First-principles data

underdense amorphous InGaZnO₄ of density 5.24 g/cm³, In atom (bonded to 5 O at 2.08 to 2.21 Å), quenched sample no. 4, free of defects / LAK on r2SCAN geometries (remark: such values missed their lab check, which had only other elements; a learned potential made the glass) / ¹¹⁵In quadrupolar coupling constant C_Q 284 MHz
Ru [P6₃/mmc], free-standing (0001) nanofilm (thickness 0.64 nm), slab of 3 atomic layers, ordered F adlayer (7.9 atoms/nm²) on the top surface, 300 K, transport along [11-20] / RPBE on rescaled r2SCAN geometries (remark: not checked against measurements) / ballistic conductance per unit width at E − EF = -0.2 eV 11.5 G₀/nm / ballistic conductance per unit width at E − EF = -0.1 eV 11.7 G₀/nm / ballistic conductance per unit width at E − EF = +0.1 eV 11.8 G₀/nm / ballistic conductance per unit width at E − EF = +0.2 eV 11.8 G₀/nm
the aqueous reaction H3PO4 + GeH3(OH) → H2O + P(O)(OH)2(OGeH3), undissociated molecules at 1 mol/L in pure water, no explicit solvent / DLPNO-CCSD(T)/CBS//B3LYP-D4 plus ωB97M-V/SMD solvation (remark: checked against only a few measurements) / free-energy change ΔG from reactants to products at 25 °C -13.2 kJ mol⁻¹
two-step thermal ALD of Ir on the Ir(111) substrate (A: Ir(Me-amd)(CO)₂, B: CH₃OH), doses: 10 Pa for 2 s then 100 Pa for 10 s, with 5 s purges, Me-amd: N,N'-dimethylacetamidinate / a mean-field microkinetic model on rev-vdW-DF2 (worse than guessing on published processes) (remark: this model missed its lab check; the model has no sink for the precursor's carbon, so any that stays limits growth; no growth of Ir, with solid C favoured; that may be false, as this functional puts deposition too far uphill; not yet steady) / net Ir atom uptake per ALD cycle at 200 °C 0.097 atoms/nm²
gas-phase reaction Sn(nBu)Cl3 → SnCl3 + nBu / a collision-limit estimate on CCSD(T)//PBE0-D3(BJ) (remark: not checked against measurements) / log10 of an upper bound on the high-pressure rate constant in s⁻¹ at 200 °C -11.5 / log10 of an upper bound on the high-pressure rate constant in s⁻¹ at 300 °C -6.0 / log10 of an upper bound on the high-pressure rate constant in s⁻¹ at 400 °C -2.1
the gas-phase dissociative ionization e⁻ + GeH3(OMe) → GeH2(OMe) + H⁺ + 2 e⁻ / PBE0-D3(BJ)//ωB97X-D3(BJ) (remark: not checked against measurements) / 0 K thermochemical limit for the reaction 17.00 eV
H-terminated Ge(100)-(2×1) (one H per dimer atom), etch step (*Ge)2(*GeH)GeH + HF(g) + H2O(g) → (*Ge)2GeHF + *GeH2 + H2O(g) (HF breaking the Ge-Ge dimer bond, with H2O as the proton's relay), 1.28 nm² slab model / HSE06-D3(BJ)//r2SCAN+rVV10 with a ωB97M-V cluster correction (remark: not checked against measurements) / E_coads (both molecules before reaction, negative when bound) -0.70 eV / net energy change from isolated reactants to isolated products -0.36 eV / E(adsorbed products) − E(separated reactants) -0.67 eV / desorption energy of the gas-phase product 0.32 eV
gaseous GaC6H13O3 in the saturated vapor over solid Ga2(C4H7O3)2(Me)4 (C4H7O3 has SMILES COC(=O)C(C)[O-]), molecular crystal, space group P21/c, Z = 2 in the primitive cell / PBE0-D4//rev-vdW-DF2 (remark: the same calculation in rev-vdW-DF2 missed its lab check on differences between like compounds; melting and decomposition are ignored; this method overstates metal-organics' vapor pressures, on average over tenfold) / mole fraction at T(P_vap = 1 Torr) 0.038
OH-terminated amorphous HfO₂ (6.7 OH nm⁻²), Hf atom (in Cl3Hf; bonded to 3 Cl, and to 2 O of the surface) of the adsorbed product of the step O-H* + HfCl4 → O-HfCl3* + HCl, coverage = 0.84/nm2 / PBEsol ΔSCF on r2SCAN+rVV10 geometries (remark: its lab check passed, but had no case like this; one small patch, and a learned potential made the glass; its calibration, in a metal, may not carry over; the product may have lower forms; less sure for a transition metal in a compound) / binding energy Eb of the hafnium 4f7/2 level with respect to the vacuum level of the surface without adsorbates (calibrated to one measured line) 20.83 eV
the reaction TiNI2* → TiNI* + I* on N/Ti-terminated TiN(100) / optB88-vdW//rev-vdW-DF2 (remark: this method puts whole depositions too far uphill) / surface reaction energy ΔE, each adsorbate in its own cell 0.97 eV
H₂Se adsorbed at the hydroxylated (001) surface of anatase TiO₂, with a terminal OH density of 4.7 nm⁻², intact molecule, surface coverage 0.78 nm^-2 / r2SCAN+rVV10 (remark: not checked against measurements; the real surface's reconstruction is left out) / E_ads (negative for stable adsorption) -0.43 eV
the gas-phase dissociative ionization e⁻ + BF3(PMe3) → BF2(PMe3) + F⁺ + 2 e⁻ / PBE0-D3(BJ)//ωB97X-D3(BJ) (remark: not checked against measurements) / 0 K thermochemical limit for the reaction 24.12 eV